Relaxed structures from a DFT study of these cases:
- cleavage on the (001) plane of SnO (P4/nmm); litharge structure
- the (001) surface of SnO (P4/nmm); litharge structure, cut between atomic planes 2.48 Å apart, with Sn outermost on both sides

They can include metastable forms, forms that only their symmetry keeps from distorting, and reference structures, such as a clean host or a free molecule. Many lattices were held, and may come from another functional. Learned potentials proposed many of the starting structures, and made any amorphous part.

The crystal (SnO), relaxed in r2SCAN+rVV10 with the lattice free:
{"group": "P4/nmm", "origin": 2, "cell": {"a": 3.799, "c": 4.776}, "sites": [["O", "2a", 0.25, 0.75, 0], ["Sn", "2c", 0.25, 0.25, 0.7597]]}

A slab (8 O and 8 Sn atoms), relaxed in r2SCAN+rVV10 with the first 6 atoms held:
16
Lattice="3.799 0 0 0 3.799 0 0 0 29.1" pbc="T T F"
O 0 0.001 12.174
O 1.899 1.9 12.174
Sn 0 1.9 13.322
Sn 1.899 0.001 15.802
O 0 0.001 16.95
O 1.899 1.9 16.95
Sn 1.899 3.788 6.219
O 1.899 1.889 7.378
O 0 3.789 7.378
Sn 0 1.889 8.532
Sn 1.899 0.001 11.026
Sn 0 1.9 18.098
Sn 1.899 0.011 20.592
O 0 0.012 21.746
O 1.899 1.91 21.746
Sn 0 1.912 22.905

The crystal (SnO), relaxed in rev-vdW-DF2 with the lattice free:
{"group": "P4/nmm", "origin": 2, "cell": {"a": 3.844, "c": 4.871}, "sites": [["O", "2a", 0.25, 0.75, 0], ["Sn", "2c", 0.25, 0.25, 0.2374]]}

The crystal (SnO), relaxed in optB88-vdW with the lattice free:
{"group": "P4/nmm", "origin": 2, "cell": {"a": 3.857, "c": 4.931}, "sites": [["O", "2a", 0.25, 0.75, 0], ["Sn", "2c", 0.25, 0.25, 0.7651]]}
